MoNb5Sb2 (P-4m2, No. 115) by r2SCAN → formation energy -0.32 eV atom⁻¹
BaIrGa3 (Imma) by r2SCAN → absorption cross section per unit volume of a small sphere in water from 400 to 700 nm 13 μm²/μm³, absorption cross section per unit volume of a small sphere in water from 700 to 1350 nm 3.7 μm²/μm³
Ca2La3O14Sb3 (R-3m, No. 166) by r2SCAN shifted to the HSE06 gap → refractive index at 589 nm (E ⊥ c) 1.97, refractive index along the c axis at 589 nm 1.95
Ga2PdPt2 (C2/m, No. 12) by r2SCAN → unscreened Drude plasma energy 6.52 eV, minimum unscreened ħω_p over polarizations 5.20 eV, first (lowest) plasmon energy 17.35 eV, LSPR quality factor −ε′/ε″ (λ = 633 nm) 0.46, solar absorptance of an opaque sample 35 %, daylight transmittance of a 10 nm film 30 %